BaTiSb$_2$ (Cmcm) by PET-OMAD-S (machine-learned potential) → ΔE$_f$ -0.65 eV per atom
Ga$_2$Al$_4$Sb$_3$As$_3$ (P3m1) by DFT (LDA) → hole conductivity effective mass (directional harmonic mean) 0.167 m_e